Computed values

DD-RSH-CAM predicts that the point defect Pt_i in diamond cubic Si (remark: this charge state isn't settled) has a distance from the Pt atom to its nearest neighbour, Si (charge +2) of 2.37 Å and a distance from the Pt atom to its nearest neighbour, Si (charge +1) of 2.39 Å.
r2SCAN predicts that Pt on Si's site in GeSi3 (space group P-4m2) (an ordered alloy, on the 1c site with 4 Si neighbours at a mean 2.36 Å) has a distance from the Pt atom to its nearest neighbour, Si (charge +2) of 2.35 Å, a displacement of the Pt atom from the lattice site (charge +2) of 0.08 Å, a distance from the Pt atom to its nearest neighbour, Si (charge +1) of 2.34 Å, a displacement of the Pt atom from the lattice site (charge +1) of 0.05 Å, a distance from the Pt atom to its nearest neighbour, Si (charge 0) of 2.32 Å and a displacement of the Pt atom from the lattice site (charge 0) of 0.19 Å.